{"formula": "the gas-phase protolysis SiH2Cl2 + HCOOH → SiHCl2OCHO + H2", "xc": "PBE0-D3(BJ)//ωB97X-D3(BJ)", "enthalpy change from reactants to products at 298 K [kJ/mol]": -70.7}